BaAl2O(BO3)2 (R32, No. 155)
functional: r2SCAN meta-GGA
remark: signs depend on the cell's orientation
Pockels coefficient (r11): 1.13 pm/V
Pockels coefficient (r41): -0.53 pm/V